Experimentally, NaF (Fm-3m) has a band gap of 11.0 eV.
Task: estimate the OFR2 result for rocksalt NaF (space group #225).
Answer: calculated Eg (direct) 6.43 eV

Q: What does CAM-B3LYP give for Pd3P2S8 (space group #164) (using the r2SCAN-rVV10 relaxed structure)?
A: The calculated Eg (direct) is 5.68 eV.

In the lab, KSb (P21/c) shows a band gap of 0.9 eV.
Q: What does PBE give for KSb (space group #14)?
A: The calculated Eg (direct) is 0.68 eV.

Q: What does HSE06 give for BaSn2S5 (space group #56)?
A: The calculated Eg (direct) is 2.68 eV.

Task: estimate the B3LYP result for K3Nb2AsSe11 (space group #9) (remark: it relaxed far from the starting structure).
Answer: calculated Eg (direct) 2.49 eV

Task: estimate the HSE06+D3 result for α-Sr3(PO4)2 (space group R-3m).
Answer: calculated Eg (direct) 7.82 eV

As measured, AlAs (F-43m) has a smallest direct gap of 2.95 eV (cubic).
Task: estimate the revPBE+D3 result for zincblende AlAs.
Answer: calculated Eg (direct) 2.26 eV

When CoSb3 (Im-3) is measured, the band gap is 0.04 eV (skutterudite, single crystal, Shubnikov-de Haas).
Q: What does CAM-B3LYP give for skutterudite CoSb3 (single point on the r2SCAN geometry)?
A: The calculated Eg (direct) is 2.81 eV.